Simulation summary

Task: estimate the DFT-r2SCAN result for Ag6 Au2 Co2 Hf1 Ni6 Pt19 (space group P-3m1).
Answer: ρ 16.58 g/cm^3, atomisation energy per atom 5.06 eV/atom and D(EF) 0.516 per eV per atom

Q: What does DFT-r2SCAN give for Ni1 Sn3 Y1 (space group Cmmm)?
A: The ρ is 7.26 g/cm^3, the energy above the convex hull of competing phases is 14 meV atom⁻¹, the atomisation energy per atom is 4.18 eV/atom and the D(EF) is 0.28 per eV per atom.

In the lab, Hf1 S3 Sn1 (Pnma) shows a density of 5.578 g/cm³ (orthorhombic, calculated from X-ray cell).
Task: estimate the DFT-r2SCAN result for Hf1 S3 Sn1 (space group Pnma).
Answer: ρ 5.29 g/cm^3, energy above the convex hull of competing phases -15 meV atom⁻¹ and atomisation energy per atom 4.99 eV/atom

Q: What does DFT-PBEsol give for As2 Os1 Se1 (space group P21/c)?
A: The ρ is 8.96 g/cm^3, the energy above the convex hull of competing phases is -2 meV atom⁻¹ and the D(EF) is 0.00 per eV per atom.

Q: What does r²SCAN+rVV10 give for Bi7 Lu4 Pb1 Te18 (space group P-3m1)?
A: The ρ is 7.55 g/cm^3, the energy above the convex hull of competing phases is 36 meV atom⁻¹, the atomisation energy per atom is 3.48 eV/atom and the D(EF) is 0.21 per eV per atom.

Q: What does DFT-r2SCAN give for Ga3RhO6 (space group P21/m)?
A: The ρ is 6.30 g/cm^3, the energy above the convex hull of competing phases is 16 meV atom⁻¹ and the atomisation energy per atom is 4.88 eV/atom.

Q: What does DFT-r2SCAN give for La3 N1 O7 (space group Cmmm)?
A: The ρ is 4.93 g/cm^3, the energy above the convex hull of competing phases is 11 meV atom⁻¹ and the atomisation energy per atom is 5.98 eV/atom.

Task: estimate the r²SCAN+U result for Co1 O4 V1 Zn1 (space group Imma).
Answer: ρ 5.39 g/cm^3 and energy above the convex hull of competing phases 1 meV atom⁻¹

Q: What does r²SCAN+rVV10 give for Cl1 K1 S6 Zn6 (space group Pmn21)?
A: The ρ is 3.69 g/cm^3, the energy above the convex hull of competing phases is 56 meV atom⁻¹ and the atomisation energy per atom is 3.29 eV/atom.

Task: estimate the DFT-r2SCAN result for N5 O2 Zr5 (space group C2/m).
Answer: ρ 6.45 g/cm^3, energy above the convex hull of competing phases 58 meV atom⁻¹, atomisation energy per atom 7.11 eV/atom and D(EF) 0.09 per eV per atom

Q: What does DFT (LDA) give for As1 Mo8 Si15 (space group P4mm)?
A: The ρ is 6.63 g/cm^3, the energy above the convex hull of competing phases is 26 meV atom⁻¹ and the D(EF) is 0.18 per eV per atom.

Task: estimate the DFT-r2SCAN result for B2 Mg1 O6 Sn1 (space group R-3).
Answer: ρ 4.52 g/cm^3, energy above the convex hull of competing phases -22 meV atom⁻¹ and atomisation energy per atom 5.96 eV/atom

Task: estimate the r²SCAN+rVV10 result for Ba1 Sb3 (space group C2/m).
Answer: ρ 5.97 g/cm^3, energy above the convex hull of competing phases -18 meV atom⁻¹, atomisation energy per atom 3.33 eV/atom and D(EF) 0.12 per eV per atom

Q: What does DFT-r2SCAN give for Al3 Er1 Ge3 (space group R-3)?
A: The ρ is 5.14 g/cm^3, the energy above the convex hull of competing phases is -11 meV atom⁻¹ and the D(EF) is 0.11 per eV per atom.

Q: What does DFT-r2SCAN give for Cu3 Ge1 (space group Cmcm)?
A: The ρ is 8.83 g/cm^3, the energy above the convex hull of competing phases is 17 meV atom⁻¹, the atomisation energy per atom is 3.87 eV/atom and the D(EF) is 0.26 per eV per atom.

Task: estimate the HSEsol result for Al7 Cu15 Ga8 Pb1 Te32 Zn1 (space group P-4).
Answer: ρ 5.76 g/cm^3 and energy above the convex hull of competing phases 29 meV atom⁻¹

Q: What does DFT-r2SCAN give for Ga2 O8 Sb1 Ta1 (space group Pc)?
A: The ρ is 7.27 g/cm^3, the energy above the convex hull of competing phases is 16 meV atom⁻¹ and the atomisation energy per atom is 5.43 eV/atom.

Q: What does DFT-PBEsol give for BiPtSe (space group P213)?
A: The ρ is 11.99 g/cm^3 and the D(EF) is 0.46 per eV per atom.

Task: estimate the DFT-r2SCAN result for B1 Cd2 O5 Tl1 (space group C2/m).
Answer: ρ 7.47 g/cm^3, energy above the convex hull of competing phases 16 meV atom⁻¹ and atomisation energy per atom 4.25 eV/atom

Task: estimate the DFT-r2SCAN result for B1 C7 Li1 (space group Pmmm).
Answer: ρ 2.00 g/cm^3, energy above the convex hull of competing phases 53 meV atom⁻¹, atomisation energy per atom 6.88 eV/atom and D(EF) 0.03 per eV per atom

Q: What does DFT-r2SCAN give for FeWN2 (space group P63/mmc)?
A: The ρ is 11.36 g/cm^3, the atomisation energy per atom is 5.88 eV/atom and the D(EF) is 0.223 per eV per atom.

Task: estimate the DFT-r2SCAN result for Au3 Cu1 Pd1 (space group C2/m).
Answer: ρ 15.93 g/cm^3, energy above the convex hull of competing phases 19 meV atom⁻¹, atomisation energy per atom 3.71 eV/atom and D(EF) 0.31 per eV per atom

Task: estimate the r²SCAN+rVV10 result for Ba2 La4 Pb6 S22 V5 (space group P-1).
Answer: ρ 5.56 g/cm^3, energy above the convex hull of competing phases 13 meV atom⁻¹ and atomisation energy per atom 4.91 eV/atom

Q: What does r²SCAN+rVV10 give for Nb5CuSn4 (space group P4/mmm)?
A: The ρ is 8.47 g/cm^3, the energy above the convex hull of competing phases is 290 meV atom⁻¹, the atomisation energy per atom is 5.10 eV/atom and the D(EF) is 0.75 per eV per atom.